Calculated properties

Calculations on S grain-boundary diffusion in fcc Rh along the Σ5 (310)[001] symmetric tilt boundary with RPBE (remark: the same calculation in r2SCAN missed its lab check) yield an activation energy for migration of the S–vacancy pair on Rh sites along [001] of 1.02 eV, an activation energy for migration of the S–vacancy pair on Rh sites along [1-30] of 1.01 eV, a S interstitial/interstitialcy migration energy, [001] direction of 1.14 eV and a S interstitial/interstitialcy migration energy, [1-30] direction of 1.12 eV.